First-principles data

fluorine-terminated m-ZrO2(-111) with a F surface density of 18.0 nm⁻², reaction Zr* + 4 F* + 3 HNMe2(g) → Zr vacancy + ZrF(NMe2)3(g) + 3 HF(g) at a top Zr atom (originally bonded to 6 F; already out on the surface, 6.4 Å from its lattice site), in a rebuilt form of the surface, 1.33 nm² cell / RPBE//r²SCAN+rVV10 (remark: r2SCAN+rVV10 missed its lab check on which materials etch; the last uptake includes an O atom's return to its site; the surface has many rebuilt forms, and lower ones may exist; the surface is metastable, as it has a lower form) / energy change of the overall reaction per etched atom 4.74 eV